Computed values

When Pt3S4TeSe (Cm) is calculated with HSE06+D3(BJ) (remark: doubtful: it relaxed to a cell whose proportions differ from the given one's by over 8%), the ΔH_mix relative to Pt3S4Te2 (C2/m) and Pt3S4Se2 (C2/m) is 2.929 meV/atom.
When PtTi2 (I4/mmm, No. 139) is calculated with r2SCAN, the bulk modulus B_0 is 174 GPa.